Calculated properties

We ran DFT-HSE06 on a neutral aluminum vacancy (VAl) (site 3 of 3) in TiRh4Al3 (space group P4/mmm, tetragonal) (32-atom simulation cell, with respect to the elemental phases) (remark: doubtful: it includes the strain energy of another functional's geometry) and found that its defect formation enthalpy ΔH_f is 2.0 eV.

We ran MACE-MPA-0 (machine-learned potential) on a neutral tellurium antisite on the tin site (TeSn) (site 2 of 2) in PbSn3Te4 (space group Cmmm, orthorhombic) (32-atom simulation cell, with respect to the elemental phases) and found that its defect formation enthalpy ΔH_f is 1.1 eV.

We ran PET-OMat-S (machine-learned potential) on a neutral gold antisite on the calcium site (AuCa) in CaAu2GaGe (space group P4/nmm, tetragonal) (30-atom simulation cell, with respect to the elemental phases) and found that its defect formation enthalpy ΔH_f is 3.0 eV.

We ran DFT (LDA) on a neutral Al vacancy (next to 6 Al, 2 Ga and 4 Zn) in Zn2Ga2Al3 (space group P-1) (28-atom cell, from the pure elements) (remark: doubtful: it includes the strain energy of another functional's geometry) and found that its defect formation enthalpy ΔH_f is 0.3 eV.

When a neutral gallium vacancy (VGa) in ordered Sc3In0.5Ga0.5 (space group P4/mmm, tetragonal) (32-atom simulation cell, with respect to the elemental phases) is calculated with DFT-r2SCAN, the defect formation enthalpy ΔH_f is 3.9 eV.

We ran r2SCAN+SOC on a neutral antimony antisite on the phosphorus site (SbP) in In3PSb2 (space group P-3m1, trigonal) (24-atom simulation cell, with respect to the elemental phases) (remark: doubtful: it includes the strain energy of another functional's geometry) and found that its defect formation enthalpy ΔH_f is 0.3 eV.

When a neutral selenium vacancy (VSe) (3-fold site) in Cr4GeSe8 (space group F-43m, cubic) (26-atom simulation cell, with respect to the elemental phases) is calculated with DFT (LDA) (remark: doubtful: it includes the strain energy of another functional's geometry), the defect formation enthalpy ΔH_f is 2.1 eV.

We ran DFT-r2SCAN on a neutral phosphorus vacancy (VP) (next to 1 Al, 2 Ga and 1 In) in InGaAlP3 (space group P2_1, monoclinic) (24-atom simulation cell, with respect to the elemental phases) and found that its defect formation enthalpy ΔH_f is 3.4 eV.

We ran r2SCAN+SOC on a neutral Zr vacancy (site 1 of 2) in HfZrC2 (space group P-3m1) (36-atom cell, from the pure elements) (remark: doubtful: it includes the strain energy of another functional's geometry) and found that its defect formation enthalpy ΔH_f is 9.8 eV.

We ran PET-OMat-S (machine-learned potential) on a neutral selenium vacancy (VSe) (next to 1 Be) in MgBeSe2 (space group Cm, monoclinic) (48-atom simulation cell, with respect to the elemental phases) and found that its defect formation enthalpy ΔH_f is 3.6 eV.

We ran DFT-PBEsol on a neutral carbon vacancy (VC) in Sc3SiC (space group Pm-3m, cubic) (35-atom simulation cell, with respect to the elemental phases) and found that its defect formation enthalpy ΔH_f is 2.4 eV.

When a neutral In vacancy in LiZrNiIn (space group F-43m) (32-atom cell, from the pure elements) is calculated with r2SCAN+rVV10, the defect formation enthalpy ΔH_f is 4.6 eV.

When a neutral oxygen vacancy (VO) (site 2 of 2) in Ca2Mn2O2SSe (space group P1, triclinic) (32-atom simulation cell, with respect to the elemental phases) is calculated with DFT-PBEsol (remark: doubtful: it relaxed to a cell whose proportions differ from the given one's by over 8%), the defect formation enthalpy ΔH_f is 5.2 eV.

We ran DFT-r2SCAN on a neutral iron vacancy (VFe) (site 2 of 3) in MnFe5Co6 (space group Immm, orthorhombic) (24-atom simulation cell, with respect to the elemental phases) and found that its defect formation enthalpy ΔH_f is 3.3 eV.

We ran DFT-PBEsol on a neutral palladium vacancy (VPd) (next to 2 Fe and 10 Pd) in FePd7 (space group Fm-3m, cubic) (Fe-rich environment, 32 atoms per supercell) and found that its defect formation enthalpy ΔH_f is 1.6 eV.

We ran r2SCAN+SOC on a neutral calcium antisite on the magnesium site (CaMg) (site 4 of 5) in CaMg14Zr (space group P4/mmm, tetragonal) (32-atom simulation cell, with respect to the elemental phases) (remark: doubtful: it includes the strain energy of another functional's geometry) and found that its defect formation enthalpy ΔH_f is 0.3 eV.